[r2SCAN] ordered Cd₀.₂Zn₀.₈Se₀.₈Te₀.₂ in #160, -1.6% (112̄0) biaxial strain: out-of-plane strain normal to (112̄0) = 1.333 %
[PET-OMat-S (machine-learned potential)] CoInSi in P21/m, +3% biaxial strain in the (010) plane, other dimensions held (remark: without LO-TO splitting): top zone-centre optical mode = 361 1/cm
[HSE06] Rb2MgSiSe4 in I-42m: calculated minimum direct band gap = 3.808 eV
[PBEsol] Ti₂GaN in #166, P = 20 GPa (remark: without LO-TO splitting): top zone-centre optical mode = 685 1/cm